An ordered alloy with Ga on 1 of 8 Al sites in AlN [P63mc] (wurtzite structure, neutral Al7GaN8 cell of symmetry P3m1) was studied in r2SCAN, where its mean lattice constant a (of the host's cell) equals 3.114 Å, its mean lattice constant c (of the host's cell) equals 5.008 Å and its volume change per Ga atom (from the pure host) equals 2.1 Å³.